DFT results

## gas-phase reaction AlMe2Br → AlMe2 + Br
PBE0-D3(BJ) results
remark: not checked against measurements
reaction enthalpy for bond cleavage at 298 K: 432.9 kJ/mol
entropy change of the reaction at 298 K and 1 bar: 125 J/(mol K)

## amorphous SiO2 with 4.1 OH per nm², reaction O-[C3H9Si]* + Hf(NEtMe)4 → O-Hf(NEtMe)3* + [C3H9Si]NEtMe (Hf(NEtMe)4 = tetrakis(ethylmethylamido)hafnium) at a full inhibitor layer of (dimethylamino)trimethylsilane (bound by SiMe3(NMe2) + H* → SiC3H9* + C2H7N; 2.8 per nm²), 1.45 nm² cell
r2SCAN+rVV10 results
remark: not checked against measurements; one patch of a glass that a learned potential made; the slab has a lower form
energy of the adsorbed products relative to the separated reactants: -0.16 eV
overall energy change of reaction from isolated reactants to isolated products: -0.23 eV

## otherwise H-covered Si(001)-2×1, reaction Si2H5* + H* → SiH2* + SiH4(g) (elimination from an adsorbed fragment; the group's SiH3 leaves with the other site's H, and its Si atom bonds to that site) at the two atoms of one dimer (Ge-Si2H5 and Ge-H), 2.36 nm² cell
rev-vdW-DF2//r2SCAN+rVV10 results
remark: not checked against measurements
energy change of reaction, final state = separated products: 1.10 eV
reaction energy with products still adsorbed: 0.87 eV
desorption energy E_des (gaseous product): 0.22 eV

## aqueous conversion of [Fe(C4H4O6)(H2O)3] (octahedral, quintet, ligand bound by 1 alcohol OH and 2 carboxyl O, protonated at alcohol O and coordinated alcohol O) to [Fe(C4H4O6)(H2O)5] (octahedral, quintet, ligand bound by 1 carboxyl O, protonated at alcohol O ×2), balanced by liquid water; ligand, in any protonation state: L-tartrate
ωB97M-V/SMD//B3LYP-D4 with no outer waters results
remark: not checked against measurements
change in standard Gibbs free energy at 25 °C: 8.1 kJ/mol

## atomic H adsorbed on Si-terminated CoSi2(111) precovered with 7.2 I per nm², 1.12 nm² cell
rev-vdW-DF2 results
minimum adsorbate–surface H–Co distance: 1.64 Å
minimum adsorbate–surface H–Si distance: 1.70 Å

## gaseous MnO2F⁺, quartet, rearranged, cation of: fluorodioxomanganese
ωB97X-D3(BJ) results
harmonic vibrational wavenumber (mode 1 of 6, in increasing order): 39 cm^-1
harmonic vibrational wavenumber (mode 2 of 6, in increasing order): 57 cm^-1
harmonic vibrational wavenumber (mode 3 of 6, in increasing order): 75 cm^-1
harmonic vibrational wavenumber (mode 4 of 6, in increasing order): 165 cm^-1
harmonic vibrational wavenumber (mode 5 of 6, in increasing order): 759 cm^-1
harmonic vibrational wavenumber (mode 6 of 6, in increasing order): 1613 cm^-1

## Zn(CH3)2 + HCOOH → Zn(HCOO)(CH3) + CH4 protolysis transition state in the gas phase, singlet pathway
ωB97X-D3(BJ) results
magnitude of the imaginary vibrational frequency: 1179 cm^-1
Hirshfeld charge of the first reactant fragment: 0.12 e

## dissociation of adsorbed CHNH into adsorbed HCN and H on Mo(110)
optB88-vdW//rev-vdW-DF2 results
remark: the same calculation in rev-vdW-DF2 missed its lab check
activation barrier relative to the adsorbed reactant: 1.11 eV

## the gas-phase reaction WOCl4 → WOCl3 + Cl
ωB97M(2)//PBE0-D3(BJ) results
reaction enthalpy at 298 K: 284.7 kJ/mol

## the gas-phase reaction B(OEt)3 → B(OH)(OEt)2 + C2H4
transition-state theory on r2SCAN-D4//PBE0-D3(BJ) results
remark: not checked against measurements
log10 of the high-pressure-limit unimolecular rate constant k∞ in s⁻¹ at 200 °C: -14.2
log10 of the high-pressure-limit unimolecular rate constant k∞ in s⁻¹ at 300 °C: -9.2
log10 of the high-pressure-limit unimolecular rate constant k∞ in s⁻¹ at 400 °C: -5.7

## the reaction SiCl2I2* → SiClI2* + Cl* on Si-terminated NbSi2(10-12)
RPBE//rev-vdW-DF2 results
remark: not checked against measurements
reaction energy with each species adsorbed separately: -1.05 eV

## a free-standing (101) film of 8 cation layers cut from polar orthorhombic (Pca21) Hf0.5Zr0.5O2, polar axis c, Hf and Zr in alternate planes, with 3 H2O taken up on each face per 37 Å² cell
one-shot HSE06 on r2SCAN+rVV10 orbitals and geometries results
remark: this method missed its lab check; it may have no barrier to the lower form; sensitive to the arrangement of H; only metastable; the k-mesh can miss a band edge
ionization energy from the bulk VBM at the positive polar surface: 5.36 eV
E_vac − E_VBM(bulk) at the negative polar surface: 8.21 eV